Computed values

Formula; Symmetry; System; measured; Method; Remark; Result
Ga2SeS; P-6m2; -1% uniaxial strain along [1-100]; -; PET-OMAD-S+D3(BJ) (machine-learned potential); -; volume per atom 21 Å³ per atom
CaCo₂Ge₂; #139; -; -; DFT (PBE); -; E_form -0.4 eV per atom
Hf₂ZrSnS₈; #121; -; -; AM05; -; theoretical E_g (direct) 1.214 eV
thallium monochloride (TlCl); #63; -0.5% biaxial strain parallel to (100); "unstrained TlCl (Pm-3m): electronic permittivity 5 (low temperature); unstrained TlCl (cubic, Pm-3m): refractive index 2.247 (at 589 nm)"; DFT (PBEsol); -; "min. optical phonon freq. at Γ (imag. as negative) 21.43 1/cm; ε_∞ (isotropic average) 5.376; n_∞ (orientational average) 2.319"
Sn₂Ge₃; #8; +0.75% biaxial strain parallel to (001); -; DFT (r2SCAN); -; "a-axis lattice constant 14.24 angstrom; cell length b 4.304 angstrom; unit cell dimension c 10.45 angstrom; density 5.442 g/cc; avg. NN distance r_NN 2.543 angstrom; minimum first-shell distance around Ge 2.467 angstrom"
BaCaZr2O6; Imm2; +4.5% shear strain between [001] and [010]; -; DFT (PBEsol); -; theoretical E_g (direct) 3.608 eV
Cs₄CdPb₃Br₁₂; #229; -; -; DFT (r2SCAN); -; electron band mass 0.30 m₀
LiAgF₂; #31; -; -; DFT (PBEsol); -; volume per atom 13 Å³ per atom
Li₆O₂ClBr; #123; +2% biaxial strain parallel to (001); -; DFT (r2SCAN); -; electron band mass 0.44 m₀
TaGeC₂; #156; -; -; revPBE; -; theoretical bandgap 0.0 eV
Ti₂SiGe₃; #156; -; -; r2SCAN+rVV10; doubtful: it includes the strain energy of another functional's geometry; E_form 0.4 eV per atom
TiAg₃; #221; -; -; EAM (force field); -; bulk elastic modulus 109 GPa